Calculated properties

DFT (r2SCAN) predicts that an O dangling bond (backed by one Si) with added F near the interface of SiO2 on Si(001) (model 2) (3.8 angstroms inside the SiO₂ (amorphous) from interface 2) (remark: one site in one model; one charge is only metastable; a lower structure may be missing; the passivant doesn't stay bonded at the defect; the defect moves or rebonds away from this site; a nearby site is lower; a lower state of another sort isn't counted; its depth differs with its charge; the same calculation in HSE06 missed its lab check) has a 0/-1 trap level above the silicon valence band edge of -1.71 eV.